ScGaN2 [P3m1] was studied in DFT (PBEsol), where its lattice constant a equals 3.359 Å, its lattice constant c equals 5.235 Å, its density equals 4.633 g/cm³, its mean distance to the nearest neighbour equals 1.984 Å, its shortest distance from Ga to its first shell of neighbours equals 1.943 Å and its longest distance from Ga to its first shell of neighbours equals 2.013 Å. In3Te2S [P-3m1] (-1.5% biaxial strain in the (0001) plane) was studied in DFT (r2SCAN), where its lattice constant a equals 4.220 Å, its lattice constant c equals 10.62 Å, its density equals 6.404 g/cm³, its mean distance to the nearest neighbour equals 2.948 Å, its shortest distance from S to its first shell of neighbours equals 2.872 Å and its longest distance from S to its first shell of neighbours equals 2.872 Å. Within rev-vdW-DF2, PdSeS [P21/c] (+0.5% biaxial strain in the (001) plane) is found to have a lattice constant a of 5.784 Å, a lattice constant b of 7.433 Å, a lattice constant c of 5.673 Å, a density of 5.922 g/cm³, a mean distance to the nearest neighbour of 2.303 Å and a shortest distance from Pd to its first shell of neighbours of 2.380 Å. Within DFT (r2SCAN), Mo3Al8 [C2/m] is found to have a lattice constant a of 9.174 Å, a lattice constant b of 3.632 Å, a lattice constant c of 10.03 Å, a density of 5.099 g/cm³, a mean distance to the nearest neighbour of 2.619 Å and a β of the conventional cell of 100.9 °. Experiment gives Mo3Al8 (C2/m) a density of 5.049 g/cm³ (monoclinic, phase stable above 1403 K, X-ray).